| Formula | Theory | Al-O distance (new bond in the first product) [Å] | Al-O Mayer bond order (new bond in the first product) | Hirshfeld charge on the Al in the first product [e] | H-C distance (new bond in the second product) [Å] | H-C Mayer bond order (new bond in the second product) |
|---|---|---|---|---|---|---|
| the gas-phase protolysis AlH(CH3)2 + CH3C(O)OH → AlH(CH3C(O)O)(CH3) + CH4 | ωB97X-D3(BJ) | 1.92 | 1.23 | 0.51 | 1.10 | 1.00 |